Computed values

At the M05-2X level, GaAl₂BP₄ [#160] (biaxially strained by -2.4% in the (0001) plane) shows a calculated E_gap of 3.61 eV.
According to DFT-r2SCAN, Y2O2ClBr [P4mm] has an atomic volume of 19.4 Å³/atom.
According to DFT-r2SCAN, MgCd3Hg2Te6 [P3m1] (+2.4% uniaxial strain along [1-100]) has a calculated direct gap Eg,dir of 0.403 eV.
At the DFT-PBEsol level, TaAl [#63] (remark: without LO-TO splitting) shows a highest optical phonon frequency at Γ of 406 cm⁻¹.
At the HSE12 level, Ba2RuAlO6 [Fm-3m] (+3% shear strain between [110] and [001]) (remark: not the ground state) shows a calculated E_gap of 2.47 eV.
According to MACE-MPA-0 (machine-learned potential), Zr₂VTiSi₄ [#6] has a compression modulus of 140 GPa.
According to DFT-HSE06, Ni₃MgC [#221] has a maximum phonon frequency at Γ (simulation cell) of 691.0 cm⁻¹.
According to MACE-MPA-0 (machine-learned potential), AlB3N3P [R3m] (remark: without LO-TO splitting) has a highest optical phonon frequency at Γ of 1083 cm⁻¹.